CoNiCu (Imm2) by DFT (PBEsol) -> ΔHf 0.09 eV/atom
sinoite (Si2N2O) by r²SCAN+rVV10 -> ΔHf -1.87 eV/atom; vs measured: formation enthalpy -887.5 kJ/mol (sinoite, 298.15 K)